Calculated properties

DFT-r2SCAN gives NaAgCdAs₂ (I-4m2) a V/N of 22.6 Å3/atom.